TaAlSi (#11), +0.75% biaxial strain in the (010) plane by r2SCAN meta-GGA → longest Al bond length in the first coordination shell 3.181 Å, lattice strain perpendicular to the (010) planes -0.629 %
cadmium selenate (CdSeO4) (#31) by DFT (PBEsol) → ΔHf -0.90 eV per atom; vs lab value: CdSeO4 (phase not stated): formation enthalpy -634.12 kJ/mol (298.15 K, solution calorimetry)
Ni3Li (#25) by DFT (PBEsol) → bulk modulus B 150 GPa
Au2CuGa (#225), on the lattice of Au2CuSn by DFT (PBEsol) → average DOS within approximately ±0.2 eV of the Fermi level 0.346 states/eV per atom, Fermi-surface average of vF 10.11 10⁵ m/s